Simulation summary

HSE06 + SOC gives the GaAs/In0.0625Al0.1875Ga0.75As heterojunction, strained to GaAs (001) a barrier height for electrons going from GaAs to In0.0625Al0.1875Ga0.75As of 0.0745 eV, a barrier height for holes going from GaAs to In0.0625Al0.1875Ga0.75As of 0.0771 eV, a calculated band gap E_g of GaAs of 1.30 eV and a calculated band gap E_g of In0.0625Al0.1875Ga0.75As of 1.46 eV.
r2SCAN+rVV10 with HSE06 band edges gives MoN(11-20) on rhombohedral MoS2(0001) (remark: this method failed a lab check: a barrier's change between two metals on one substrate) an E_c − E_F at the interface of 0.414 eV and an E_F − E_v at the interface of 0.996 eV.